DFT results

With PBE+D3(BJ), we obtain for Mo₂VReS₈ (molybdenum vanadium rhenium sulfide) (space group P6̄m2) (-1% biaxial strain in the (0001) plane) (remark: doubtful) a near-Fermi-level density of states (DOS, window half-width ≈ 0.4 eV) of 0.377 states/eV per atom and a maximum atom-resolved spin moment of 0.526 μ_B. Calculations on MgZnO2 (space group Imma) with MACE-MPA-0 (machine-learned potential) yield a ΔH_f of -2.14 eV per atom.